{"formula": "amorphous InGaZnO_x (In/Ga/Zn molar ratio 4/2/3)", "case": "Ga atom (bonded to 4 O; 3.92 Å from the defect) at an O vacancy with one H 2.8 Å away (charge -1; as H on metal; the missing O was bonded to 3 In; the metals nearest to the vacant site are In at 1.9 Å, In at 2.0 Å, In at 2.5 Å, In at 3.1 Å and In at 3.2 Å)", "xc": "r²SCAN", "remark": "such values missed their lab check; a learned potential made the glass; metals trap two of the electrons, and in HSE06 such forms are almost never as stable as charge +1", "nuclear quadrupole coupling constant C_Q of ⁷¹Ga [MHz]": 17.3, "asymmetry η_Q of the quadrupole coupling tensor": 0.89}
{"formula": "the reaction MoH2Cp2* → MoHCp2* + H* on Si-terminated tetragonal MoSi2(112) precovered with 6.1 Cl per nm²", "case": "1.65 nm² cell", "xc": "harmonic transition-state theory on r2SCAN+rVV10//rev-vdW-DF2", "remark": "the same calculation in rev-vdW-DF2 missed its lab check on clean surfaces' barriers; the surface itself rearranges; includes a transfer of charge that depends on the cell, and is probably overstated; the layer rearranges into a higher form than its reference, and a lower one may exist; the search may have missed a lower arrangement of the layer; may include a further rebuilding of the surface; getting through the layer probably has a higher barrier; may be too fast, as any rise to the separated fragments isn't counted", "base-10 logarithm of the forward reaction rate constant in s⁻¹ at 200 °C": 8.1, "base-10 logarithm of the forward reaction rate constant in s⁻¹ at 300 °C": 8.8, "base-10 logarithm of the forward reaction rate constant in s⁻¹ at 400 °C": 9.2}
{"formula": "amorphous SiO_x (x = 1.75) in a supercell of composition Si40O70", "case": "reaction Si-O + HCl → Si-Cl + H-O of one molecule with one Si-O bond, bond with min. E_TS among those tested", "xc": "rev-vdW-DF2 on r2SCAN+rVV10 geometries", "remark": "barely checked against measurements; the glass is a bond-switching model; probably about 0.2 eV too low, to judge by coupled cluster on molecules", "activation energy E_a from the lowest-energy pre-reaction state at the bond [eV]": 0.50}
{"formula": "reaction Rh(EtCp)(CO)2* → Rh(CO)2* + (EtCp)* on Rh(111) precovered with 7.6 CO per nm²", "case": "1.57 nm² surface supercell", "xc": "harmonic transition-state theory on rev-vdW-DF2", "remark": "this method missed its lab check on clean surfaces' barriers; any barrier to entering the layer is left out; only an estimate, as no saddle converged; may be too fast, as any rise to the separated fragments isn't counted", "log10 of the reactive uptake coefficient at 300 °C, excluding site blocking by the layer": -4.5}
{"formula": "In-Ga-O in the amorphous phase (In:Ga at. ratio 1:5)", "case": "O atom (bonded to 2 In and 2 Ga; 3.66 Å from the defect) at an O vacancy with one H 2.2 Å away (charge -1; as H on metal; the missing O was bonded to 3 Ga; the metals nearest to the vacant site are Ga at 1.5 Å, Ga at 1.6 Å, Ga at 2.2 Å, In at 3.2 Å and Ga at 3.4 Å)", "xc": "r²SCAN", "remark": "such values missed their lab check; a learned potential made the glass; metals trap two of the electrons, and in HSE06 such forms are almost never as stable as charge +1", "NQCC C_Q for ¹⁷O [MHz]": -2.05, "asymmetry η_Q of the quadrupole coupling tensor": 0.86}
{"formula": "conversion of [Cu(C2H3O2)2(H2O)3] to [Cu(C2H3O2)3(H2O)2]⁻ in water by uptake of one C2H3O2⁻ anion and loss of H2O", "case": "ligand, in any protonation state: acetate", "xc": "ωB97M-V/SMD//B3LYP-D4 with 12 explicit outer waters", "remark": "this method missed its lab check; the method's mean absolute error on like measurements is 2.5 log units", "base-10 logarithm of the binding constant K at 25 °C": 2.6, "Δ_rG⦵(25 °C) [kJ/mol]": -14.9}
{"formula": "Ga-Zn-O in the amorphous phase (Ga:Zn at. ratio 1:2)", "case": "Zn atom (neighbours O at 1.89, 1.95, 1.95 and 2.02 Å; nearest metal Zn at 2.75 Å), pristine structure from quench run 7", "xc": "r²SCAN", "remark": "not checked against measurements; a learned potential made the glass", "Zn 1s binding energy shift without final-state effects, relative to the Zn average in the defect-free film [eV]": 0.27}
{"formula": "Ta(NtBu)(NEt2)3 adsorbed on bare Ti(0001)", "case": "not dissociated, surface concentration 0.64E14 cm-2", "xc": "vdW-DF2", "remark": "at best metastable, as a reacted form is lower in r2SCAN+rVV10", "length of the shortest adsorbate-to-surface Ta-Ti bond [angstrom]": 3.03}
{"formula": "pristine (0001) facet of β-phase Si3N4", "case": "Si atom (in H6NSi3; bonded to 2 H and N, and to N of the surface; Si-N 1.72 Å, Si-surface N 1.69 Å) of reacted trisilylamine (split into H6NSi3 (on N and Si) and 3 × H (on Si)), surface concentration Γ = 0.67 nm⁻²", "xc": "r2SCAN ΔSCF on r2SCAN+rVV10 geometries", "remark": "its lab check passed, but had no case like this; the surface is metastable, as it has a lower form; other products may be lower", "Si 2p3/2 core ionization energy (relative to the vacuum level of the surface with no adsorbate, calibrated using one experimental peak) [eV]": 107.89, "Si 2p3/2 core-level shift with respect to the substrate line [eV]": 1.08, "Si 2p3/2 CLS in the initial-state approximation, relative to the substrate peak [eV]": 1.20, "screening component of the substrate-referenced silicon 2p3/2 binding-energy shift [eV]": -0.12}
{"formula": "reaction AlI* + H* → Al* + HI* on Al/Cu-terminated η2-CuAl(001) (axes b < c < a)", "xc": "harmonic transition-state theory on optB88-vdW//rev-vdW-DF2", "remark": "the same calculation in rev-vdW-DF2 missed its lab check on barriers; the path's real top is probably higher; probably too high; only an estimate, as no saddle converged", "log10 of the forward rate coefficient in s⁻¹ per surface site at 200 °C, for unit coverages of the reactants": -4.2, "log10 of the forward rate coefficient in s⁻¹ per surface site at 300 °C, for unit coverages of the reactants": -1.0, "log10 of the forward rate coefficient in s⁻¹ per surface site at 400 °C, for unit coverages of the reactants": 1.3, "log10 of the reverse reaction rate per site in s⁻¹ at unit coverages and 300 °C": 13.1}
{"formula": "Cu2O", "sg": "Pn-3m, cubic", "case": "pair made of a H interstitial defect and a vacant Cu site, charge 0, C3v symmetry, local vibrational mode: the 3rd highest of 5, mostly of atoms other than the defect's H, in a phonon gap", "xc": "r²SCAN", "remark": "may depend on the cell's size and k-points", "modal KE fraction (nearby O, maximum of 3 values)": 0.39, "fraction of the mode's kinetic energy on one O atom 1.03 Å from the defect H atom": 0.29, "modal KE fraction (nearby O, 2nd highest value of 3)": 0.05, "mode kinetic energy fraction on the 3rd-largest contributor of 3 nearby O atoms": 0.04, "proportion of the vibrational mode's kinetic energy localised on the hydrogen of the defect": 0.03}
{"formula": "vapor-phase reaction CpMo(CO)2(allyl) + SiH2Cl2 ⟶ CpMo(CO)2H + SiHCl2CH2CHCH2", "xc": "transition-state theory with Eckart tunneling on PW6B95-D3(BJ)//ωB97X-D3(BJ)", "remark": "not checked against measurements; part of the path wasn't followed, so the barrier may be higher", "log10 of the high-pressure-limit rate constant (cm³ molecule⁻¹ s⁻¹) at 100 °C": -34.4, "log10 of the high-pressure-limit rate constant (cm³ molecule⁻¹ s⁻¹) at 200 °C": -30.4, "log10 of the high-pressure-limit rate constant (cm³ molecule⁻¹ s⁻¹) at 300 °C": -27.8, "log10 of the high-pressure-limit rate constant (cm³ molecule⁻¹ s⁻¹) at 400 °C": -25.9}
{"formula": "Si-N bond-breaking reaction in wet etching of silicon nitride by aqueous F⁻ (cluster model SiF3-NHSiH3)", "case": "extra explicit waters: 2, etchant: 1 M, mechanism: associative, path: alternative to the lowest found", "xc": "PBE0-D3(BJ)/SMD//B3LYP-D4", "remark": "this method missed its lab check; ωB97M-V's Si-N barriers are far below those from measured etch rates", "Gibbs free energy barrier at 25 °C (largest rise from the reactants or any preceding minimum) [kJ/mol]": 37.4}
{"formula": "Ga-Zn-O in the amorphous phase (Ga:Zn at. ratio 2:1)", "case": "14 O atoms (those within 4 Å of the defect) at an O vacancy holding one H (charge +1; as H on metal; the missing O was bonded to 2 Ga and 1 Zn; nearest metals Ga at 1.7 Å, Zn at 1.8 Å, Ga at 3.0 Å, Zn at 3.3 Å and Ga at 3.5 Å)", "xc": "r²SCAN", "remark": "not checked against measurements; a learned potential made the glass; without the cell's charged background, about 0.2 eV higher per unit of positive charge", "average O 1s XPS binding-energy shift (initial-state approximation, referenced to the same atoms without the defect) [eV]": -0.04}
{"formula": "wurtzite Al0.67Sc0.33N(0001) film sandwiched between two Pt(111) electrodes under short-circuit boundary conditions", "case": "8 cation planes thick, ordered alloy with zigzag chains of the rarer cation, fcc Pt strained to fit the film, abrupt single-domain model, polarized from bottom to top, with one N vacancy in the layer of cation plane 4 from the bottom, one per 55 Å², neutral cell, planes counted from the interface that the polarization points away from", "xc": "r2SCAN+rVV10", "remark": "not checked against measurements", "average cation Bader charge in cation layer 1 [e]": 2.23, "average cation Bader charge in cation layer 2 [e]": 2.23, "average cation Bader charge in cation layer 3 [e]": 2.22, "average cation Bader charge in cation layer 4 [e]": 1.99, "average cation Bader charge in cation layer 5 [e]": 2.22, "average cation Bader charge in cation layer 6 [e]": 2.22}
{"formula": "In-Ga-O in the amorphous phase (In:Ga at. ratio 1:2)", "case": "In atom (neighbours O at 2.11, 2.14, 2.20, 2.24 and 2.32 Å; H at 1.87 Å; nearest metal Ga at 3.02 Å; 1.87 Å from the defect) at an O vacancy with one H 2.5 Å away (charge 0; as H on metal; the missing O was bonded to 1 In and 3 Ga; the metals nearest to the vacant site are Ga at 1.8 Å, Ga at 2.0 Å, Ga at 2.3 Å, In at 2.6 Å and Ga at 3.2 Å)", "xc": "LAK on r2SCAN geometries", "remark": "not checked against measurements; a learned potential made the glass; the isotropic part lacks core polarization; this form is never the stable one in HSE06", "isotropic hyperfine parameter a for In-115 [MHz]": -56.5, "principal value of A(¹¹⁵In) with the smallest magnitude [MHz]": -51.0, "middle eigenvalue of the In-115 hyperfine matrix (ordered by magnitude) [MHz]": -58.3, "¹¹⁵In A-tensor principal value (largest by absolute value) [MHz]": -60.1}
{"formula": "aqueous [Sb(H3SiO4)(OH)5]⁻", "case": "octahedral, singlet, ligand bound by 1 O, protonated at O ×3; ligand, in any protonation state: silicate", "xc": "ωB97M-V/SMD//B3LYP-D4 with no outer waters", "IAO charge on Sb [e]": 2.40, "intrinsic atomic orbital (IAO) charge of the H3SiO4 ligand [e]": -0.73, "mean q_IAO per OH ligand [e]": -0.53, "max q_IAO(H) [e]": 0.423}
{"formula": "amorphous InGaZnO4 surface carrying 6.9 × 10¹⁴ OH/cm²", "case": "band of the C-C stretch of CH3 bonded to C (mixed with the O-C stretch of CH2 bonded to C and O; the higher in wavenumber of 2 such; one mode per cell) at the reacting site after the step O-H* + Si(OEt)4 → O-Si(OEt)3* + EtOH, 1.2 nm² supercell", "xc": "r2SCAN+rVV10", "remark": "not checked against measurements; one small patch, and a learned potential made the glass; the product may have lower forms", "infrared intensity per cell for polarization perpendicular to the surface [km/mol]": 2.2}
{"formula": "rock-salt MgO", "case": "pair made of a H interstitial defect and O-site N, charge +1, spin 1/2, about Cs symmetry, nucleus: O with 6 Mg at 2.05 to 2.12 Å, 3.0 Å from the atom with the most spin, mean of 2 alike", "xc": "r2SCAN on HSE06 geometries", "remark": "in a test radical the isotropic part was over 25% off the all-electron value", "¹⁷O isotropic hyperfine coupling constant [MHz]": -1.05, "electron–nuclear dipolar coupling constant T for ¹⁷O (A∥ = A_iso + 2T) [MHz]": -2.71}
{"formula": "RhSi", "sg": "Pnma, orthorhombic", "case": "chemical (antisite) disorder, LRO parameter 0.50, ordered = 1, random = 0, no phonons, orientation-averaged", "xc": "LDA + Kubo-Greenwood on PBEsol geometries", "remark": "not checked against measurements; the lattice partly rebuilt itself on relaxing; a cell changed shape, which a film might not allow; not fully relaxed", "residual electrical resistivity [μΩ-cm]": 248}
{"formula": "luzonite Ga3AlAs4", "sg": "P-43m", "case": "Ge on As's site, an ordered alloy, with the pure elements as reservoirs", "xc": "r2SCAN with HSE06 band edges", "remark": "not checked against measurements", "defect formation energy E^f for a mid-gap Fermi level [eV]": 1.18, "lowest-formation-energy charge state at midgap [e]": -1}
{"formula": "gas-phase protolysis Cu(P(CH3)3)(acac) + HCl → Cu(P(CH3)3)Cl + Hacac", "case": "Hacac: acetylacetone (enol), acac: acetylacetonate", "xc": "transition-state theory with Eckart tunneling on ωB97M-V//ωB97X-D3(BJ)", "remark": "this method missed its lab check on rates; overstated, as the saddle lies below the reactants", "log10 of the high-pressure-limit rate constant (cm³ molecule⁻¹ s⁻¹) at 100 °C": -10.0, "log10 of the high-pressure-limit rate constant (cm³ molecule⁻¹ s⁻¹) at 200 °C": -10.8, "log10 of the high-pressure-limit rate constant (cm³ molecule⁻¹ s⁻¹) at 300 °C": -11.3, "log10 of the high-pressure-limit rate constant (cm³ molecule⁻¹ s⁻¹) at 400 °C": -11.7}
{"formula": "the gas-phase abstraction Ru(cod)(CO)3 + O → Ru(cyclo[CH2CH2CHCHCH2CHCHCH])(CO)3 + OH", "case": "cod: 1,5-cyclooctadiene", "xc": "transition-state theory with Eckart tunneling on PW6B95-D3(BJ)//ωB97X-D3(BJ)", "remark": "not checked against measurements; in ωB97M-V at 300 °C it's limited by collisions, so only an upper bound; overstated, as the saddle lies below the reactants; the pair may be trapped as a complex", "log10 of the high-pressure-limit rate constant (cm³ molecule⁻¹ s⁻¹) at 100 °C": -9.2, "log10 of the high-pressure-limit rate constant (cm³ molecule⁻¹ s⁻¹) at 200 °C": -9.2, "log10 of the high-pressure-limit rate constant (cm³ molecule⁻¹ s⁻¹) at 300 °C": -9.2, "log10 of the high-pressure-limit rate constant (cm³ molecule⁻¹ s⁻¹) at 400 °C": -9.1}
{"formula": "gaseous NiCl2(NH3)", "case": "name: amminedichloronickel", "xc": "binary-encounter-Bethe (BEB) theory on G0W0 levels//ωB97X-D3(BJ)", "remark": "not checked against measurements", "total electron ionization cross section at 100 eV [Å²]": 13.0, "total electron ionization cross section at 200 eV [Å²]": 10.8, "total electron ionization cross section at 500 eV [Å²]": 6.74, "total electron ionization cross section at 1000 eV [Å²]": 4.21}
{"formula": "amorphous InGaZnO_x (In/Ga/Zn molar ratio 1/1/4)", "case": "Ga atom (bonded to 4 O; 3.60 Å from the defect) at an O vacancy (charge +2; the missing O was bonded to 2 In and 2 Zn; nearest metals Zn at 2.2 Å, Zn at 2.2 Å, Ga at 2.7 Å, In at 2.8 Å and In at 2.9 Å)", "xc": "r²SCAN", "remark": "not checked against measurements; a learned potential made the glass; without the cell's charged background, about 0.2 eV higher per unit of positive charge; with the core hole its sign may differ", "Ga 1s binding energy shift without final-state effects, relative to the Ga average in the defect-free film [eV]": 0.16, "initial-state ΔBE(Ga 1s) vs. the same atom without the defect [eV]": -0.02}
{"formula": "reaction Co(Me-amd)2* → Co(CH3NC(CH2)NCH3)(Me-amd)* + H* on Si-terminated CoSi2(111) precovered with 8.1 Cl per nm²", "case": "1.49 nm² cell, Me-amd: N,N'-dimethylacetamidinate", "xc": "rev-vdW-DF2", "remark": "this method missed its lab check on clean surfaces' barriers; the surface itself rearranges; includes a transfer of charge that depends on the cell, and is probably overstated", "energy barrier for the surface reaction from the adsorbed initial state [eV]": 2.52}
{"formula": "In-Ga-O in the amorphous phase (In:Ga at. ratio 2:1)", "case": "In atom (bonded to 5 O; 3.84 Å from the defect) at interstitial H (charge +1; as a hydroxyl; nearest metals In at 2.3 Å, Ga at 2.4 Å, Ga at 2.7 Å, In at 3.0 Å and In at 3.2 Å)", "xc": "HSE06 on r2SCAN geometries", "remark": "such values missed their lab check, which had only other elements; a learned potential made the glass", "indium-115 quadrupolar coupling C_Q [MHz]": 280}
{"formula": "Y,H-codoped t-ZrO2 (P42/nmc) with 6.25% Y on the cation sublattice and 3.12% H on the anion sublattice", "case": "stress-free, Zr30Y2O62H2 SQS supercell, one configuration", "xc": "HSE", "remark": "not checked against measurements", "direction-averaged optical permittivity": 4.71}
{"formula": "Ti(CH3)Cl3 adsorbate on Al3Ti(110), Al-terminated", "xc": "detailed balance with unit sticking on RPBE//rev-vdW-DF2", "remark": "the same calculation in rev-vdW-DF2 missed its lab check on binding energies", "common logarithm of the desorption rate coefficient k_des in s⁻¹ at 200 °C": 9.7, "common logarithm of the desorption rate coefficient k_des in s⁻¹ at 300 °C": 11.2, "common logarithm of the desorption rate coefficient k_des in s⁻¹ at 400 °C": 12.3}
{"formula": "Si2N2O", "sg": "Cmc21", "case": "F on O's site next to F on O's site, charge -1, spin 1/2, about Cs symmetry, nucleus: F with 2 Si at 1.89 to 1.92 Å, part of the defect, 1.89 Å from the atom with the most spin", "xc": "HSE", "remark": "this charge is never the stable one; in a test radical the isotropic part was over 25% off the all-electron value", "¹⁹F hyperfine A-tensor eigenvalue with the smallest absolute value [MHz]": 291, "¹⁹F principal hyperfine coupling constant (intermediate in magnitude) [MHz]": 294, "principal value of A(¹⁹F) with the largest magnitude [MHz]": 756, "core-polarization contribution to the isotropic ¹⁹F hyperfine constant [MHz]": -101}
{"formula": "polar orthorhombic Hf0.5Zr0.5O2 (space group 29) with cation-site Er at 6.25% and compensating O vacancies on 1.56% of the O sublattice", "case": "ε = +2% (biaxial), (111) film, Hf15Zr15Er2O63 SQS supercell, uniform P reversal, spacer and polar layers trading places", "xc": "r2SCAN+rVV10", "remark": "not checked against measurements", "switching barrier E_b [meV per formula unit]": 28.9, "ΔE(reversed − initial), same dopant site occupancy [meV per formula unit]": 8.4, "c-axis spontaneous polarization, half the polarization change on switching [μC/cm²]": 43.0, "projection of the spontaneous electric polarisation onto the film normal [μC/cm²]": 24.4}
{"formula": "a shorted capacitor of polar (Pca21) Hf0.5Zr0.5O2 (001) between Ti-ended TiN(111) electrodes", "case": "8 cation planes thick, ordered alloy, rock-salt TiN strained to fit the film, single domain, polarization counted from cubic fluorite, with Ge in place of all the outermost cations at its top interface, at the bottom electrode", "xc": "PBEsol with a finer k-mesh on r2SCAN+rVV10 geometries", "remark": "the same calculation in r2SCAN+rVV10 missed its lab check; an interface reacted; includes any change in the interface's bonding", "electron barrier change ΔΦ_n upon polarization switching (away from the electrode minus toward it) [eV]": 0.47}